[PET-OMat-S (machine-learned potential)] C1 Cr1 Hf1 N1 in P3m1 (remark: without LO-TO splitting): highest Γ-point phonon frequency = 772 cm-1
[PET-MAD-S 1.6 (machine-learned potential)] intermetallic PdAu in R-3m, +2.4% biaxial strain parallel to (0001), zero out-of-plane strain (remark: without LO-TO splitting): highest Γ-point phonon frequency = 173 cm-1
[SevenNet-0 (machine-learned potential)] intermetallic LiBaBi in P-62m (remark: without LO-TO splitting): highest Γ-point phonon frequency = 196 cm-1
[PET-OMat-S (machine-learned potential)] barium iron zirconium oxide BaFe2ZrO6 in P4/mmm (remark: without LO-TO splitting): highest Γ-point phonon frequency = 774 cm-1